Compound, Symmetry, Case, Method, Result, experiment
W5Mo2, I4/mmm, +2.4% biaxial strain in the (001) plane, DFT-PBE, lattice constant a 3.255 angstrom; c-axis length 21.88 angstrom; density 15.92 g/cm^3; mean nearest-neighbor separation 2.781 angstrom; smallest first-neighbour distance of tungsten 2.780 angstrom; longest W–neighbour distance in the first coordination sphere 2.785 angstrom, -
Cu₄OS, "P-43m, cubic", -, DFT-PBEsol, lattice constant a 4.541 angstrom; density 5.361 g/cm^3; mean nearest-neighbor separation 1.880 angstrom; smallest first-neighbour distance of sulfur 2.096 angstrom; longest S–neighbour distance in the first coordination sphere 2.096 angstrom, -
In₂CO, "P3m1, trigonal", -, DFT-PBE, lattice constant a 3.697 angstrom; c-axis length 5.736 angstrom; density 6.302 g/cm^3; mean nearest-neighbor separation 2.208 angstrom, -
Cd₂CoGe₂O₇, "P-42₁m, tetragonal", -, PBE+U, lattice constant a 8.197 angstrom; c-axis length 5.169 angstrom, -
Co₈Si₃Ge, "Pm, monoclinic", spin polarization neglected, DFT-PBE, lattice constant a 4.915 angstrom; length of lattice vector b 3.723 angstrom; c-axis length 7.107 angstrom; density 8.025 g/cm^3; mean nearest-neighbor separation 2.318 angstrom, -
MnFe₅, "P2/m, monoclinic", -, DFT-PBEsol, lattice constant a 2.401 angstrom; length of lattice vector b 3.943 angstrom; c-axis length 6.831 angstrom; density 8.582 g/cm^3; mean nearest-neighbor separation 2.398 angstrom; conventional-cell β 90.03 deg, -
CoFe, C2/m, -, DFT-PBEsol, lattice constant a 4.848 angstrom; length of lattice vector b 7.908 angstrom; c-axis length 6.813 angstrom; density 8.756 g/cm^3; mean nearest-neighbor separation 2.398 angstrom; conventional-cell β 90.15 deg, "CoFe (phase not stated): density 8.3 g/cm³ (Permendur, nominal 50% Co)"
Mg₃SSeTe, "P3m1, trigonal", -, DFT-PBE, lattice constant a 4.277 angstrom; c-axis length 10.55 angstrom; density 3.096 g/cm^3; mean nearest-neighbor separation 2.567 angstrom; smallest first-neighbour distance of tellurium 2.731 angstrom; longest Te–neighbour distance in the first coordination sphere 2.805 angstrom, -